Computed values

Calculations on ScGaAl2P4 [Pm, No. 6] with DFT (r2SCAN) yield an avg. distance from Sc to its 4 NNs of 2.556 Å. With DFT (PBEsol), we obtain for Ta substituting for Mo (Ta_Mo) (site 1 of 2) in ordered W0.5Mo0.5N [P3m1, No. 156] (12.5% Ta-doped) a unit-cell parameter a of 2.840 Å, a c-axis lattice parameter of 11.43 Å, a ⟨d_NN⟩ (dopant site, 6-fold coordination) of 2.151 Å and a relative change in mean atomic volume of 0.468 %.